DFT results

We ran r²SCAN+rVV10 on the etch step (*O)2Si(OH)2 + H2O(g) → (*O)Si(OH)3 + *OH (H2O breaking the Si-O back bond, with a neighbouring group of the surface as the proton's relay) on α-quartz SiO2(0001) with 9.7 geminal silanols per nm² (1.44 nm² cell) and found that its Si-O distance at the transition state (a bond that the reaction forms) is 1.75 Å, its O-H distance at the transition state (a bond that the reaction forms, shorter of two) is 1.14 Å, its O-H distance at the transition state (a bond that the reaction forms, longer of two) is 1.32 Å, its O-H distance at the transition state (a bond that the reaction breaks, shorter of two) is 1.10 Å, its O-H distance at the transition state (a bond that the reaction breaks, longer of two) is 1.32 Å and its scissile Si–O bond length in the transition structure is 1.93 Å.